First-principles data

Calculations on Y<sub>2</sub>Sc<sub>4</sub>AlInN<sub>8</sub> (No. 69) with LDA yield a V/N of 11.6 A^3/atom.